Simulation summary

diffusion of Si along the Σ9 (221)[1-10] symmetric tilt grain boundary of fcc Al
functional: GGA-PBEsol
remark: the same calculation in r2SCAN missed its lab check
Si–V pair migration energy along [1-10] (Al sites): 0.39 eV
Si–V pair migration energy along [11-4] (Al sites): 0.64 eV
silicon interstitial or interstitialcy migration barrier in the [1-10] direction: 0.45 eV
silicon interstitial or interstitialcy migration barrier in the [11-4] direction: 0.80 eV